formula  space group  case  method  remark  result
Pb2AlTaO6  Fm-3m  -1% biaxial strain parallel to (001)  SevenNet-l3i5 (machine-learned potential)  -  E(ε) − E(0) 2.083 meV per atom; average of the two in-plane principal stresses (tension taken as positive) -2.729 GPa
LaBi2O4Br  P4/mmm  +0.8% uniaxial strain along [100]  PET-OMAD-S (machine-learned potential)  -  E(ε) − E(0) 0.626 meV per atom; stress along the uniaxial loading direction (positive for tension) 1.321 GPa
zinc-blende boron phosphide  F-43m  uniaxial ε_[001] = -2.4%, ε⊥ = 0  PET-MAD-S 1.6 (machine-learned potential)  -  E(ε) − E(0) 7.009 meV per atom; stress along the uniaxial loading direction (positive for tension) -8.134 GPa
wurtzite GaN  P63mc  +2% biaxial strain in the (10-10) plane  DFT (PBEsol)  -  E(ε) − E(0) 10.67 meV per atom; average of the two in-plane principal stresses (tension taken as positive) 7.322 GPa
PbN3Cl  P21/m  +2.4% uniaxial strain along [001]  DFT (PBEsol)  -  E(ε) − E(0) 0.958 meV per atom; stress along the uniaxial loading direction (positive for tension) 0.728 GPa
Si3CSn2  Imm2  -1.5% biaxial strain parallel to (100)  PET-OMAD-S (machine-learned potential)  -  E(ε) − E(0) 4.352 meV per atom; average of the two in-plane principal stresses (tension taken as positive) -2.291 GPa
gamma-germanium(IV) nitride  -  uniaxial ε_[001] = +2%, ε⊥ = 0  DFT (PBEsol)  doubtful: two programs disagree under PBEsol  E(ε) − E(0) 4.521 meV per atom
calcite calcium carbonate  -  +2.25% biaxial strain parallel to (10-10)  DFT (PBEsol)  -  E(ε) − E(0) 3.779 meV per atom; average of the two in-plane principal stresses (tension taken as positive) 2.454 GPa